Compound & Case & Theory & Remark & Result \\
\hline
hydroxylated α-Al2O3(0001), with 15.3 bridging OH per nm² & band of the O-H stretch of hydrogen-bonded OH bonded to two Al and Hf (2 modes per cell) at the reacting site after the step O-H* + HfI4 → O-HfI3* + HI, 1.4 nm² cell & r²SCAN+rVV10 & such values missed their lab check in r2SCAN+rVV10; the product may have lower forms & minimum harmonic wavenumber among the band's modes 3361 cm^-1; max. harmonic freq. in the band 3384 cm^-1 \\
Si(001)-(2×1):H surface (termination intact outside the sites involved) & band of the umbrella of SiH3 bonded to Ge (2 modes per cell) at the reacting site after the step Si2H6(g) → SiH3* + SiH3* (at neighbouring atoms of two dimers in one row (bare Ge and bare Ge)), 2.4 nm² cell & r²SCAN+rVV10 & the product may have lower forms & minimum harmonic wavenumber among the band's modes 845 cm^-1; max. harmonic freq. in the band 865 cm^-1 \\
α-cristobalite SiO$_2$(101) surface with 4.9 NH$_2$/nm² & band of the C-H stretch of CH3 bonded to N (mixed with the antisymmetric C-H stretch of CH3 bonded to C; the higher in wavenumber of 2 such; 2 modes per cell) at the reacting site after the step N-H* + Hf(NEtMe)4 → N-Hf(NEtMe)3* + HNEtMe, 1.6 nm² cell & r²SCAN+rVV10 & such values missed their lab check in r2SCAN+rVV10; one of several forms of this termination; the product may have lower forms & minimum harmonic wavenumber among the band's modes 3066 cm^-1; max. harmonic freq. in the band 3088 cm^-1; harmonic frequency ω seen with the IR field perpendicular to the surface plane 3072 cm^-1; harmonic wavenumber for an electric field parallel to the surface 3086 cm^-1 \\
Ge(100)-(2×1), with one H on each dimer atom & band of the bend of GeH bonded to three Ge (10 modes per cell) at the reacting site before the step Ge-H* + Hf(NEtMe)4 → Ge-Hf(NEtMe)3* + HNEtMe, 1.3 nm² cell & r²SCAN+rVV10 & - & minimum harmonic wavenumber among the band's modes 540 cm^-1; max. harmonic freq. in the band 563 cm^-1 \\
hydroxylated monoclinic HfO2(-111), with 2.3 terminal OH and 2.3 bridging OH per nm² & band of the bend of CH bonded to two C (the 4th highest in wavenumber of 9 such; 2 modes per cell) at the reacting site after the step OH* + aniline → NHPh* + H2O, 1.3 nm² cell & r²SCAN+rVV10 & such values missed their lab check in r2SCAN+rVV10; the product may have lower forms & minimum harmonic wavenumber among the band's modes 1164 cm^-1; max. harmonic freq. in the band 1194 cm^-1 \\
β-Si$_3$N$_4$(0001) with surface densities of 6.0 nm⁻² for NH$_2$ and 6.0 nm⁻² for NH & band of the symmetric N-C stretch of CH3 bonded to N (mixed with the rock of CH3 bonded to N; 2 modes per cell) at the reacting site after the step N-H* + HfCp(NMe2)3 → N-Hf(C5H5)(NMe2)2* + HNMe2, 1.5 nm² cell & r²SCAN+rVV10 & such values missed their lab check in r2SCAN+rVV10; the product may have lower forms & minimum harmonic wavenumber among the band's modes 962 cm^-1; max. harmonic freq. in the band 977 cm^-1; harmonic frequency ω seen with the IR field perpendicular to the surface plane 973 cm^-1; harmonic wavenumber for an electric field parallel to the surface 968 cm^-1 \\
(NH$_2$ + H)/AlN(10$\bar{1}$0) at full coverage (one NH$_2$ atop each surface Al, one H atop each surface N) & band of the antisymmetric C-H stretch of CH3 bonded to Si (6 modes per cell) at the reacting site after the step N-H* + SiMe3(NMe2) → N-SiMe3* + HNMe2, 0.9 nm² cell & r²SCAN+rVV10 & the product may have lower forms & minimum harmonic wavenumber among the band's modes 3071 cm^-1; max. harmonic freq. in the band 3118 cm^-1; harmonic frequency ω seen with the IR field perpendicular to the surface plane 3093 cm^-1; harmonic wavenumber for an electric field parallel to the surface 3086 cm^-1 \\